## Co4Pd3Pt3Ni2 (#1)
HSE06 results
remark: doubtful: it includes the strain energy of another functional's geometry
ΔEf: -0.28 eV per atom

## Nb2CrMo3 (#166)
PET-OMat-S (machine-learned potential) results
ΔEf: 0.08 eV per atom

## Cu4Zn2SiGeS4Te4 (#38)
HSE06 results
remark: doubtful: it includes the strain energy of another functional's geometry
ΔEf: -0.40 eV per atom

## CaSn2 (R-3m)
r²SCAN+SOC results
ΔEf: -0.53 eV per atom

## Ba2UMnO6 (#225)
PBEsol results
ΔEf: -2.82 eV per atom

## AlIn2Sb3 (Imm2)
SOGGA results
remark: doubtful: it includes the strain energy of another functional's geometry
ΔEf: 0.02 eV per atom

## CoPt3Al4 (#146)
PET-OMat-S (machine-learned potential) results
ΔEf: -0.89 eV per atom

## MnFe2Co3 (#123)
PBEsol results
ΔEf: -0.01 eV per atom

## MnP-type PdGe
SOGGA results
remark: doubtful: it includes the strain energy of another functional's geometry
ΔEf: -0.53 eV per atom

## La2RhAl4Ge2 (#139)
HSE06 results
remark: doubtful: it includes the strain energy of another functional's geometry
ΔEf: -0.89 eV per atom

## RhNi4Al5 (#123)
PBEsol results
ΔEf: -0.75 eV per atom

## Ce2Mn3FeGe4 (C222)
PET-OMat-S (machine-learned potential) results
ΔEf: -0.47 eV per atom

## Mg4Sc5Al (P4/mmm)
r2SCAN results
ΔEf: -0.15 eV per atom

## ordered CdS0.2Te0.8 (#119)
PBEsol results
ΔEf: -0.41 eV per atom

## TiIr2Ga (I4/mmm)
PET-MAD-S 1.6 (machine-learned potential) results
ΔEf: -0.89 eV per atom

## Ag2IrBr6 (#148)
r²SCAN+D3(BJ) results
ΔEf: -0.56 eV per atom

## Pt3Cu2 (#164)
HSE06 results
remark: doubtful: it includes the strain energy of another functional's geometry
ΔEf: -0.18 eV per atom

## Fr2N2Br (#12)
PBEsol results
ΔEf: -0.80 eV per atom

## Fe2Ir2Rh2Pt3 (Cm)
MACE-MPA-0 (machine-learned potential) results
remark: not the ground state
ΔEf: -0.07 eV per atom

## HCdOF (#31)
HSE06 results
ΔEf: -1.59 eV per atom

## tetragonal In2S3
AM05 results
remark: doubtful: it includes the strain energy of another functional's geometry
ΔEf: -0.52 eV per atom
lab value: formation enthalpy = -85 kcal/mol, or -0.737 eV/atom (298 K)

## Ba2SrCaTe4 (#10)
rev-vdW-DF2 results
remark: doubtful: it includes the strain energy of another functional's geometry
ΔEf: -1.78 eV per atom

## Zr2AlSi2 (C2/c)
r²SCAN+SOC results
remark: doubtful: it includes the strain energy of another functional's geometry
ΔEf: -0.78 eV per atom

## LaPdGa (#189)
r2SCAN results
ΔEf: -0.88 eV per atom